Computed values

r²SCAN ΔSCF on HSE06 geometries gives an As atom (bonded to 4 Ga at 2.46 Å; 9.2 Å into the GaAs from the interface) in a stack of pseudomorphic AlAs on GaAs(001) (remark: atoms' shifts narrowly missed their lab check; one small model of the interface) a core-level As 3d binding-energy shift (relative to the mean line inside the GaAs) of 0.00 eV.
PBEsol ΔSCF on HSE06 geometries gives an As atom (bonded to 1 Al at 2.42 Å, 1 As at 2.52 Å, 1 Ga at 2.64 Å and 1 In at 2.66 Å; 1.3 Å into the In0.5Ga0.5As from the interface) in a stack of Al2O3 on As-terminated In0.5Ga0.5As(001) (remark: atoms' shifts narrowly missed their lab check; one small model of the interface; the alloy is an ordered stand-in) a core-level As 3d binding-energy shift (relative to the mean line inside the In0.5Ga0.5As) of 0.03 eV, an initial-state part of the As 3d shift (relative to the mean line inside the In0.5Ga0.5As) of -0.04 eV and a final-state (screening) part of the As 3d shift (relative to the mean line inside the In0.5Ga0.5As) of 0.07 eV.
HSE06 ΔSCF on r²SCAN geometries predicts that Cu on Ga's site in zinc-blende GaAs [F-43m] (charge -2, atom: As with 1 Cu at 2.36 Å and 3 Ga at 2.42 Å, 2.4 Å from the defect) (remark: such values missed their lab check; one k-point can split like atoms by about 0.3 eV) has a core-level As 3d binding-energy shift (relative to the perfect crystal) of -0.95 eV.
r²SCAN ΔSCF on HSE06 geometries predicts that an As atom (bonded to 4 Ga at 2.45 to 2.46 Å; 7.0 Å into the GaAs from the interface) in a stack of HfO2 on GaAs(110) (remark: atoms' shifts narrowly missed their lab check; one small model of the interface) has a core-level As 3d binding-energy shift (relative to the mean line inside the GaAs) of 0.02 eV.
PBEsol ΔSCF on r²SCAN geometries gives an arsenic atom occupying a silicon lattice site adjacent to a carbon vacancy (As_Si–V_C) in 4H-SiC [P6_3mc] (4H polytype, charge -1, on the C site with 4 Si at 1.89 Å and the Si site with 4 C at 1.89 to 1.90 Å, atom: As with 3 C at 1.99 to 2.00 Å, part of the defect) (remark: such values missed their lab check) a core-level As 3d binding-energy shift (relative to As on Si's site at charge +1) of -2.06 eV.
r²SCAN ΔSCF on HSE06 geometries predicts that an As atom (bonded to 1 H at 1.52 Å, 2 Ga at 2.44 to 2.48 Å and 1 Al at 2.79 Å; 1.0 Å into the GaAs from the interface) in a stack of Al2O3 on As-terminated GaAs(001) (remark: atoms' shifts narrowly missed their lab check; one small model of the interface) has a core-level As 3d binding-energy shift (relative to the mean line inside the GaAs) of -0.01 eV.
PBEsol ΔSCF on r²SCAN geometries predicts that substitutional arsenic adjacent to hydrogen in an interstitial position (As_Ge–H_i) in diamond-cubic Ge [Fd-3m] (at the measured lattice, charge 0, atom: As with 4 Ge at 2.47 to 3.05 Å, part of the defect) (remark: such values missed their lab check; one k-point can split like atoms by about 0.3 eV; less sure, as charge may have moved towards the hole) has a core-level As 3d binding-energy shift (relative to As on Ge's site at charge +1) of -0.79 eV.
r²SCAN ΔSCF predicts that an arsenic atom occupying a silicon lattice site adjacent to a tin atom occupying a silicon lattice site (As_Si–Sn_Si) in low quartz (SiO2) (charge +1, atom: As with 4 O at 1.67 to 1.69 Å, part of the defect) (remark: such values missed their lab check) has a core-level As 3d binding-energy shift (relative to As on Si's site at charge +1) of -0.31 eV, an initial-state part of the As 3d shift (relative to As on Si's site at charge +1) of -0.28 eV and a final-state (screening) part of the As 3d shift (relative to As on Si's site at charge +1) of -0.03 eV.
HSE06 ΔSCF on r²SCAN geometries gives an arsenic atom occupying a nitrogen lattice site (As_N) in wurtzite GaN [P6_3mc] (charge 0, atom: As with 4 Ga at 2.25 to 2.26 Å, part of the defect) (remark: such values missed their lab check) a core-level As 3d binding-energy shift (relative to As on Ga's site at charge +2) of -5.17 eV.
PBEsol ΔSCF on r²SCAN geometries predicts that an arsenic atom occupying a gallium lattice site (As_Ga) in β-Ga2O3 (charge 0, on the Ga site with 6 O at 1.94 to 2.07 Å, atom: As with 6 O at 1.91 to 2.38 Å, part of the defect) (remark: such values missed their lab check) has a core-level As 3d binding-energy shift (relative to As on Ga's site at charge +2) of -2.42 eV.
HSE06 ΔSCF on r²SCAN geometries predicts that As on B's site in cubic BAs [F-43m] (charge 0, atom: As with 3 B at 2.05 Å and 1 As at 2.40 Å, bonded to the defect's own As) (remark: such values missed their lab check; less sure, as charge may have moved towards the hole) has a core-level As 3d binding-energy shift (relative to the perfect crystal) of -0.04 eV.
PBEsol ΔSCF on r²SCAN geometries predicts that substitutional arsenic adjacent to substitutional arsenic (As_Si–As_Si) in diamond cubic Si (charge 0, atom: As with 3 Si at 2.40 Å, part of the defect) (remark: such values missed their lab check; one k-point can split like atoms by about 0.3 eV) has a core-level As 3d binding-energy shift (relative to As on Si's site at charge +1) of -1.14 eV.
PBEsol ΔSCF on HSE06 geometries gives an As atom (bonded to 1 Al at 2.45 Å and 3 Ga at 2.46 Å; 0.7 Å into the GaAs from the interface) in a stack of Al0.25Ga0.75As coherently grown on (001)-oriented GaAs (remark: atoms' shifts narrowly missed their lab check; one small model of the interface; the alloy is an ordered stand-in) a core-level As 3d binding-energy shift (relative to the mean line inside the GaAs) of -0.05 eV, an initial-state part of the As 3d shift (relative to the mean line inside the GaAs) of -0.10 eV and a final-state (screening) part of the As 3d shift (relative to the mean line inside the GaAs) of 0.05 eV.